Computed values

crystal & symmetry & method & N(E_F) [per eV per atom] \\
\hline
tetragonal Zr4AgZn5 & #123 & r²SCAN & 0.37 \\
Y3Ag2Ga3 & Cmcm & r²SCAN & 0.52 \\
rhombohedral BaNi2Ge & #166 & r²SCAN & 0.71 \\
tetragonal YAu2Ga2 & #129 & r²SCAN & 0.41 \\
monoclinic Sc3In7 & #12 & r²SCAN & 0.51 \\
Pd6GaGe & I-42m & r²SCAN & 0.42 \\
V4NiRh4 & I4/mmm & r²SCAN & 1.00 \\
rhombohedral LaMgPtAu & #160 & r²SCAN & 0.42 \\
monoclinic Ca3La2Rh2 & #12 & r²SCAN & 0.46 \\
Pt5Sn & R32 & r²SCAN & 0.69 \\
monoclinic Fe2PS3 & #6 & r²SCAN & 0.097 \\
tetragonal Ti2CoGa2 & #141 & r²SCAN & 0.48 \\
orthorhombic PdAg2Al6 & #71 & r²SCAN & 0.32 \\
hexagonal Pt2Sn3 & #194 & r²SCAN & 0.30 \\
monoclinic Ba3Zn2Bi4 & #12 & r2SCAN+rVV10 & 0.44 \\
tetragonal Ir2Pt & #139 & r²SCAN & 1.16 \\
rhombohedral CaMg2Ni9 & #166 & r²SCAN & 0.75 \\
orthorhombic Fe14ZnGe & #65 & r²SCAN & 0.47 \\
orthorhombic CaIrInGa & #36 & r²SCAN & 0.50 \\
Sc3P2Te & P-3m1 & r²SCAN & 0.25 \\
CoPd12In3 & P4/mmm & r²SCAN & 0.78 \\
Sr2MgPd4As3 & P-4m2 & r²SCAN & 0.47 \\
tetragonal CrRh4ZnGa2 & #123 & r²SCAN & 0.62 \\
orthorhombic Ca2Cu3Ge5 & #72 & r²SCAN & 0.23 \\
tetragonal Sc2Pt9Au & #123 & r²SCAN & 0.87 \\
rhombohedral Y8Pt3Te4S & #166 & r2SCAN+rVV10 & 0.67 \\
tetragonal HfNbRu2 & #123 & r²SCAN & 0.83 \\
monoclinic MnAg2Au8 & #12 & r²SCAN & 0.28 \\
monoclinic Ti2NiSi2 & #12 & r²SCAN & 0.67 \\
Ag7BiSe6 & R3 & r²SCAN & 0.65 \\
tetragonal Zr5VSb2 & #140 & r²SCAN & 0.86 \\
SrCu2In3 & P6/mmm & r²SCAN & 0.30 \\